DFT results

Task: estimate the RPBE//r²SCAN+rVV10 result for the ligand transfer F* + SiF2Cl2 → Cl* + SiF3Cl, which hands Cl to a top Si atom (originally bonded to 3 O and 1 F) on α-cristobalite SiO₂(101) at a surface fluorine density of 4.9 nm⁻² (cell area 1.63 nm²) (remark: not checked against measurements).
Answer: adsorption energy of the reactant in the initial state, negative when bound 0.19 eV, overall reaction energy, separated reactants to separated products 0.05 eV, energy of the adsorbed product state with respect to the separated reactants 0.19 eV and product desorption energy -0.14 eV